Simulation summary

rev-vdW-DF2 gives an antiparallel-stacked SnSe2 bilayer in the AbC AcB configuration (2 GPa out-of-plane compression, bottom-to-top site notation, anions capitalized) (remark: not checked against measurements) a ΔV (top vacuum − bottom vacuum) of 45.1 mV, a rigid-layer shear mode frequency of 25.4 1/cm, a layer-breathing mode (LBM) frequency for rigid layers of 39.4 1/cm and an interlayer electrostatic potential difference (top minus bottom, averaged over each layer's atoms) of 51.3 mV.